At the LAK ΔSCF on r2SCAN geometries level, the metal atom (of those within 4 Å) whose 1s level changes most at an O vacancy (charge +2) in a-In–Ga–Zn–O with cation ratio In:Ga:Zn = 2:1:1 (remark: not checked against measurements; a learned potential made the glass; without the cell's charged background, about 0.2 eV higher per unit of positive charge; some sites include a lasting rearrangement of the glass) shows an average Ga 2p chemical shift at 4 gallium sites from the mean gallium binding energy in the defect-free film of 0.42 eV, a lowest Ga 2p binding energy shift among 4 Ga sites with respect to the Ga average in the defect-free film of -0.16 eV, a Ga 2p core-level shift (CLS) from the mean Ga 2p BE of the defect-free film, maximum across the 4 sites that are Ga of 0.96 eV, an average In 3d chemical shift at 13 indium sites from the mean indium binding energy in the defect-free film of 0.43 eV, a lowest In 3d binding energy shift among 13 In sites with respect to the In average in the defect-free film of -0.81 eV and an In 3d core-level shift (CLS) from the mean In 3d BE of the defect-free film, maximum across the 13 sites that are In of 0.81 eV.
According to transition-state theory on rev-vdW-DF2//r2SCAN+rVV10 (no better than guessing on published processes), the initial uptake of (cyclopentadienyl)trimethoxohafnium with no inhibitor on Mo native oxide (a-MoO₃ model, OH density 4.1 nm⁻²) versus a-SiO₂ (OH density 4.1 nm⁻²) (at 10 Pa precursor) (remark: this method missed its lab check on sticking probabilities; first steps on ideal surfaces, not a film's selectivity; one patch of a glass that a learned potential made; the slab has a lower form; this approach missed its lab check on selectivity; uptake on oxidised Mo is rough) has a decades of uptake selectivity, oxidised Mo over SiO₂, at 150 °C of 0.0, a decades of uptake selectivity, oxidised Mo over SiO₂, at 250 °C of -0.5 and a decades of uptake selectivity, oxidised Mo over SiO₂, at 350 °C of -0.5.
At the PBE0-D4//rev-vdW-DF2 level, solid Ga(C3H9OP)Cl3 (C3H9OP has SMILES CP(C)(C)=O) (molecular crystal, space group Cc, 2 formula units per primitive cell) (remark: the same calculation in rev-vdW-DF2 missed its lab check on differences between like compounds; melting and decomposition are ignored; this method overstates metal-organics' vapor pressures, on average over tenfold) shows a log10 VP (Pa, 25 °C) of -6.0, a log10 VP (Pa, 125 °C) of -0.6, a log10 VP (Pa, 175 °C) of 1.2, a log10 VP (Pa, 225 °C) of 2.6 and a sublimation temperature at 1 Torr vapor pressure of 479 K.
According to rev-vdW-DF2//r2SCAN+rVV10, the reaction NH2* + pyrrole → NC4H4* + NH3 on NH₂/NH-terminated amorphous Si₃N₄ (4.3 NH₂/nm², 4.3 NH/nm²) (1.16 nm² of surface per supercell) (remark: not checked against measurements; its edge-sharing tetrahedra may be unusually reactive; one patch of a glass that a learned potential made; the slab has a lower form) has a reaction energy to the adsorbed products, relative to the separated reactants of -0.50 eV, an E(separated products) − E(separated reactants) of -0.32 eV and an energy cost of desorbing the volatile by-product of 0.18 eV.
At the ωB97M-V//r2SCAN+rVV10 level, a full inhibitor layer of acetic acid (bound by AcOH + OH* → C2H3O2* + H2O) on amorphous Al₂O₃ surface bearing 7.2 OH groups per nm² (lateral cell area 1.11 nm², 5.4 molecules per square nanometre) (remark: r2SCAN+rVV10 missed its lab check on layers' densities and losses; one patch of a glass that a learned potential made; the full layer is unfavourable at 200 °C and 100 Pa; the slab has a lower form) shows a mean reaction energy per molecule of -0.38 eV and a reaction energy for returning the most weakly bound molecule to the layer of -0.05 eV.
According to optB88-vdW//rev-vdW-DF2, the reaction Ti(CH3CH(CH3)O)3(NH2)* → Ti(CH3CH(CH3)O)2(NH2)* + CH3CH(CH3)O* on N/Ti-terminated TiN(100) (remark: the same calculation in rev-vdW-DF2 missed its lab check) has a transition-state energy relative to the adsorbed reactant of 1.70 eV.
According to B3LYP-D4/C-PCM, the aqueous cleavage of the Si-N bond of Si(OH)3-NHSiF3 (a cluster model of silicon nitride) by F⁻ (3 further explicit waters, etchant at 1 mol/L, associative path) (remark: this method missed its lab check; ωB97M-V's Si-N barriers are far below those from measured etch rates) has a rise in G at 25 °C evaluated between the same two points as the ωB97M-V barrier of 74.7 kJ mol⁻¹.
At the optB88-vdW//rev-vdW-DF2 level, adsorbed PF₃ on the Si-terminated (011) surface of MnP-type RhSi (axis convention b < a < c) (remark: the same calculation in rev-vdW-DF2 missed its lab check on binding energies) shows a harmonic ΔG_ads at 200 °C, 10 Pa of 0.09 eV, a harmonic ΔG_ads at 300 °C, 10 Pa of 0.34 eV and a harmonic ΔG_ads at 400 °C, 10 Pa of 0.58 eV.
According to LAK on r2SCAN geometries, an O atom (bonded to 3 In and 1 Zn; 3.48 Å from the defect) at interstitial H (charge -1; as H on metal; nearest metals Zn at 1.6 Å, In at 1.9 Å, In at 2.9 Å, Zn at 3.1 Å and In at 3.5 Å) in amorphous In-Zn oxide (In:Zn = 5:1) (remark: such values missed their lab check; a learned potential made the glass; usually not the lowest form at this charge) has a ¹⁷O quadrupole coupling constant (C_Q) of -2.94 MHz.
At the scalar-relativistic PBE0 level, a two-atom system of uncharged Ca and Nb in free space (lowest-energy spin-unrestricted solution found) (remark: unlike r2SCAN's) shows a net number of unpaired electrons at 0.25 Å of 1 and a net number of unpaired electrons at 1.8 Å of 1.
At the PBE0-D3(BJ) on r2SCAN+rVV10 geometries level, the reaction Si-N + H2O → Si-OH + H-N of one molecule with one Si-N bond in Hf₂Si₂O₅N₂ (amorphous) (one typical 1.7 Å Si–N bond, bonded neighbours: 2 O and 2 N for the target Si, 3 Si for the outgoing N, whose back-bonds lie at 122° and 123° to the bond) (remark: a learned potential made the glass; the attacked bond doesn't fully break) shows a theoretical supercell band gap at Γ in the product state of 4.98 eV.
According to r2SCAN+rVV10, a single W adatom on one layer of pseudomorphic Ru on Rh(111) (remark: not checked against measurements; the program warned about an electronic state; the slab's magnetism may be an artefact; the added element's arrangement is assumed) has a hopping barrier along the easiest diffusion direction of 0.556 eV.
At the DFT-HSE06 level, interstitial zinc in tetragonal lead titanate (remark: a lower state may be missing; this method missed its lab check on levels) shows a zero-phonon line for hole capture in charge state +1 of 2.69 eV, an E_rel (h⁺ capture at q = +1) of 0.93 eV, an average phonon energy ⟨ħω⟩ for hole trapping at a defect of charge +1 of 80 meV, a lower bound on the Huang–Rhys factor S for hole capture in charge state +1 of 11.6, a crossing-point barrier for nonradiative multiphonon hole capture by the center in charge state +1 of 0.84 eV and a luminescence band maximum for radiative capture of a hole by the defect with charge +1 of 1.76 eV.
According to r2SCAN+rVV10, MoCl5 adsorbed on a full inhibitor layer of phenylphosphonic acid (bound by PhPO3H2 + OH* → PC6H6O3* + H2O; 3.4 per nm²) on amorphous SiO₂ surface bearing 4.1 OH groups per nm² (1.45 nm² of surface per supercell) (remark: one patch of a glass that a learned potential made; the slab has a lower form) has a shortest distance from the molecule's Cl to an inhibitor's H of 2.69 Å, a precursor Mo height above the top non-hydrogen atom of the undisturbed layer of 0.9 Å and a net QTAIM (Bader) charge of the adsorbed species of -0.04 e.
At the r2SCAN+rVV10 level, RuO4 adsorbed on bare amorphous InGaZnO4 (coverage 0.86 per nm², intact) (remark: one small patch, and a learned potential made the glass) shows an adsorbate net charge from Bader analysis of -0.32 e and a shift in the local vacuum level above the surface upon adsorption of -0.20 eV.
According to r2SCAN-D4//ωB97X-D3(BJ), the gas-phase reaction e + PtBr₂(CO) → PtBr(CO) + Br⁺ + 2e (remark: not checked against measurements; includes a large, rough spin-orbit shift) has a minimum energy thermochemically required for the reaction at 0 K of 14.28 eV.
At the DFT-r2SCAN level, an In atom (bonded to 5 O; to 6 O without the defect; 3.54 Å from the defect) at an O vacancy (charge 0; the missing O was bonded to 4 Zn; nearest metals Zn at 1.5 Å, Zn at 1.8 Å, Zn at 1.9 Å, Zn at 3.2 Å and Zn at 3.3 Å) in a-In–Ga–Zn–O with cation ratio In:Ga:Zn = 1:1:4 (remark: not checked against measurements; a learned potential made the glass; with the core hole its sign may differ) shows an initial-state In 1s core-level shift (CLS) from the mean In binding energy in the defect-free film of 0.24 eV and an initial-state In 1s core-level binding energy shift relative to the same atom in the defect-free structure of -0.03 eV.
At the r2SCAN+rVV10//rev-vdW-DF2 level, AlH3(N(CH3)3) adsorbed on Co(0001) (remark: the same calculation in rev-vdW-DF2 missed its lab check on binding energies) shows a harmonic ΔG_ads at 200 °C, 10 Pa of -1.75 eV, a harmonic ΔG_ads at 300 °C, 10 Pa of -1.48 eV and a harmonic ΔG_ads at 400 °C, 10 Pa of -1.22 eV.
At the DFT (LDA) level, polar orthorhombic Hf₀.₅Zr₀.₅O₂ (space group 29) with cation-site Er at 6.25% and compensating O vacancies on 1.56% of the O sublattice (zero stress, one Hf₁₅Zr₁₅Er₂O₆₃ SQS supercell, coherent switching, oxygen moving across the cation planes, Pbcm pathway) (remark: not checked against measurements) shows a polarization switching barrier of 147.0 meV per formula unit, a relative energy of the reversed state (initial state = 0, dopants not redistributed) of 3.0 meV per formula unit and a c-axis spontaneous polarization, half the polarization change on switching of 66.3 μC cm⁻².
At the ωB97M-V/C-PCM//B3LYP-D4 level, the aqueous SiF₃-OSi(OH)₃ + H₃PO₄ + H₃O⁺ reaction (Si–O cleavage, SiO₂ cluster model) (explicit solvation by 3 extra waters, 1 molar etchant in preassociated form, associative channel, distinct from the lowest channel identified) (remark: this method missed its lab check) shows an overall free-energy barrier ΔG‡ (25 °C, largest climb from the reactants or any earlier minimum) of 65.0 kJ mol⁻¹.
According to r2SCAN molecular dynamics, one impact of a neutral 15 eV Ar atom on fluorinated (1̄11) surface of monoclinic HfO₂ with 18.3 fluorine atoms per square nanometer (incident along the normal, on a line that passes 1.14 Å from F 1.0 Å above the top and 1.30 Å from Hf 0.5 Å below the top, slab at 0 K) (remark: not checked against measurements; one trajectory, not a mean) has a number of the slab's bonds left broken (between the atoms that remain, after relaxing) of 1 and a number of new bonds in the slab (between the atoms that remain, after relaxing) of 0.00.
According to HSE06 ΔSCF on r2SCAN+rVV10 geometries, a surface Al atom (bonded to 3 N, and to F of the adsorbate; level with the adsorbate-free surface's top heavy atom; Al-N 1.81 to 1.90 Å, Al-adsorbate F 1.82 Å; one of 2 alike) beside intact adsorbed WF6 on clean (101̄0)-oriented AlN surface (adsorbed at a surface density of 1.08 × 10¹⁴ per cm²) (remark: its lab check passed, but had no case like this; partly dissociated, with a bond stretched by over 18%; its calibration, in a metal, may not carry over; at best metastable, as a reacted form is lower) has an Al 2p3/2 core ionization energy (relative to the vacuum level of the surface with no adsorbate, calibrated using one experimental peak) of 78.32 eV.
At the r2SCAN+rVV10 level, rock salt-type GaN:Mg,Zr (12.5% Mg, 12.5% Zr, relative to all cations) (0 GPa, Ga₃₆Mg₆Zr₆N₄₈ quasirandom supercell, single configuration) shows a Ga effective coordination number of 5.9, an average bond length of Ga of 2.119 Å, a Zr effective coordination number of 5.9, an average bond length of Zr of 2.186 Å, a Mg effective coordination number of 5.9 and an average bond length of Mg of 2.194 Å.
At the LDA + Kubo-Greenwood on PBEsol geometries level, random vacancies on the Ta sublattice of tantalum disilicide (space group No. 180) (concentration 37% on the tantalum sublattice, 12.2 per 100 sites overall, frozen ions, orientationally averaged) (remark: not checked against measurements) shows a residual (zero-temperature) resistivity of 180 μΩ·cm and a ρ_res/c (c = defect concentration) of 15 μΩ cm per % of sites.
At the rev-vdW-DF2//r2SCAN+rVV10 level, the reaction O-H* + MoCl5 → O-MoCl4* + HCl at a full inhibitor layer of ethanol (bound by EtOH + OH* → C2H5O* + H2O; 4.1 per nm²), less one molecule per cell, on amorphous TiO2 with 4.1 OH per nm² (1.46 nm² cell) (remark: not checked against measurements; from a constrained structure, not a true saddle; one patch of a glass that a learned potential made; the products lie above the transition state) shows a transition-state energy referenced to the reactants at infinite separation of -0.27 eV and a ΔE‡ shift of the TS level by the inhibitor (inhibited − uninhibited, best site on each) of 0.44 eV.
At the BEEF-vdW on rev-vdW-DF2 geometries level, an ordered monolayer of the carboxylic acid C3H6O2 (R-COOH → RCOO* + ½ H2, R = ethyl) on bare Cu(100) (4.51 molecules per nm², 2 per cell) (remark: not checked against measurements) shows a SAM formation energy per molecule vs the unfunctionalized surface and gas-phase precursor (negative if exothermic) of -0.76 eV and a WF of the uncoated surface of 4.73 eV.
According to DFT-r2SCAN, the Σ75 (7-51)[11-2] symmetric tilt grain boundary in rock-salt TiC (remark: not checked against measurements) has a separation energy of 3.94 J/m2.
At the DFT-r2SCAN level, the 4H polytype of SiC (P6₃mc) in which arsenic occupies 1.56% of the carbon sites (7.6×10²⁰ dopants per cm³) (periodic array of neutral dopants, site beside 4 Si (hexagonal), at the undoped r2SCAN lattice, site symmetry 3m) (remark: not checked against measurements; another form is close in energy, and other methods may prefer it) shows an interatomic distance from As averaged over its first nearest neighbors (1NN) of 2.197 Å, a min. NN distance of As of 2.195 Å, a longest As nearest-neighbor bond length of 2.205 Å, a displacement Δr of As relative to the host lattice site of 0.00 Å, an avg. NN bond length of the replaced host atom (undoped) of 1.886 Å and a mean linear eigenstrain of the cell of 0.392 %.
According to PBEsol on r2SCAN geometries, Al migration by the vacancy mechanism in V2N (space group P-31m) (on V's site, paired with a vacancy of V, rich limits set by the pure elements or spontaneous vacancies, ignoring other compounds) (remark: the same calculation in r2SCAN missed its lab check; diffusion in real samples may be far faster) has a Q with thermal equilibrium vacancies (V-rich limit) of 5.58 eV and a Q with thermal equilibrium vacancies (N-rich limit) of 3.89 eV.
According to DFT-r2SCAN, a Zn atom (bonded to 4 O; 3.68 Å from the defect) at interstitial H (charge -1; as a hydroxyl; nearest metals Zn at 2.4 Å, Zn at 2.5 Å, In at 2.6 Å, In at 2.6 Å and In at 2.7 Å) in a-In–Ga–Zn–O with cation ratio In:Ga:Zn = 2:1:3 (remark: such values missed their lab check; a learned potential made the glass; metals trap two of the electrons, and in HSE06 such forms are almost never as stable as charge +1; includes a lasting rearrangement of the glass) has a ⁶⁷Zn quadrupole coupling C_Q (eQV_zz/h) of 15.2 MHz and an asymmetry parameter of the nuclear quadrupole interaction of 0.56.
According to DFT-r2SCAN, the O-site Cl dopant in a-In₂O₃ (O site, d(In–O) = 2.09, 2.14, 2.17 Å in the defect-free cell) (remark: a learned potential made the glass; not checked against measurements; one site in one model) has an energy of the oxygen vacancy filling reaction with half a molecule of Cl₂ (defect charge +2 unfilled and +1 filled, Fermi level at the conduction band minimum, negative if favoured) of -0.81 eV.
According to PBEsol + Boltzmann transport with a constant mean free path, PtTe (space group No. 166) (r2SCAN-optimized geometry) (remark: the same calculation in r2SCAN missed its lab check; without dispersion, so weakly bound layers or chains may lie too far apart) has an initial slope dρ_H/dB of the ordinary Hall resistivity for B ∥ a at 295 K (negative if electron-like) of 1.56 ×10⁻¹⁰ m³/C, an ordinary Hall coefficient R0 in the low-field limit (T = 295 K, H ∥ c, negative for electrons) of 2.06 ×10⁻¹⁰ m³/C and a directional mean of the ordinary Hall coefficient for ωcτ ≪ 1 at 295 K (RH < 0 for electrons) of 1.73 ×10⁻¹⁰ m³/C.